Computed values

| crystal | case | method | remark | base-10 logarithm of the reaction rate in s⁻¹ per unoccupied site, starting from the gaseous reactant at 1 Torr and 25 °C | base-10 logarithm of the reaction rate in s⁻¹ per unoccupied site, starting from the gaseous reactant at 1 Torr and 250 °C | base-10 logarithm of the reaction rate in s⁻¹ per unoccupied site, starting from the gaseous reactant at 1 Torr and 600 °C | log₁₀ of the surface reaction rate constant k (s⁻¹) from the adsorbed state at 25 °C | log₁₀ of the surface reaction rate constant k (s⁻¹) from the adsorbed state at 250 °C |
|---|---|---|---|---|---|---|---|---|
| (2×1) Ge(100) with one bromine atom chemisorbed on each atom of the surface dimers | etch step (*Ge)2(*GeBr)GeBr + HF(g) → (*Ge)2GeBrF + *GeHBr (HF breaking the Ge-Ge dimer bond), 1.28 nm² cell | transition-state theory on HSE06-D3(BJ)//r²SCAN+rVV10 with a ωB97M-V cluster correction | r2SCAN+rVV10 missed its lab check on barriers | -24.7 | -12.8 | -6.4 | -17.9 | -4.8 |